{"compound": "CoSi2", "space_group": "Fm-3m", "system": "added Si atom, having taken the site of one Co, which it pushed off", "method": "RPBE + dilute-defect thermodynamics", "remark": "not checked against measurements", "effective defect formation energy in the stoichiometric compound at low temperature [eV]": 1.24}